| Formula | Case | Method | Remark | Result |
|---|---|---|---|---|
| amorphous InGaZnO4 with a low mass density of 5.53 g cm⁻³ | In atom (bonded to 5 O; 3.69 Å from the defect) at interstitial H (charge +1; as a hydroxyl; nearest metals In at 2.6 Å, In at 2.6 Å, Zn at 2.8 Å, Ga at 3.0 Å and Ga at 3.0 Å) | DFT-r2SCAN | such values missed their lab check, which had only other elements; a learned potential made the glass; the sign means little, as η is near 1 | ¹¹⁵In quadrupole coupling C_Q (eQV_zz/h) -255 MHz; EFG tensor asymmetry 0.92 |
| non-crystalline In–Ga–Zn oxide with [In]:[Ga]:[Zn] = 10:1:1 | In atom (bonded to 5 O; 2.26 Å from the defect) at an O vacancy holding one H (charge -1; as H on metal; the missing O was bonded to 4 In; nearest metals In at 2.2 Å, In at 2.2 Å, In at 2.2 Å, In at 2.3 Å and In at 3.6 Å) | HSE06 on r2SCAN geometries | such values missed their lab check, which had only other elements; a learned potential made the glass; it may ionize in a larger cell; metals trap two of the electrons, and in HSE06 such forms are almost never as stable as charge +1 | ¹¹⁵In quadrupole coupling C_Q (eQV_zz/h) -235 MHz |